Calculated properties

The band of the O-H stretch of weakly hydrogen-bonded OH bonded to Si (3 modes per cell) at the reacting site before the step O-HfBr3* + H2O → O-HfBr2(OH)* + HBr (earlier: HfBr4 binds at O-H and loses Br as HBr) on alpha-cristobalite SiO₂ (101) surface carrying 4.9 × 10¹⁴ single silanols/cm² (1.6 nm² cell) was studied in DFT (PBEsol) (remark: such values missed their lab check in r2SCAN+rVV10), where its harmonic wavenumber (intensity-weighted mean) equals 3582 cm-1.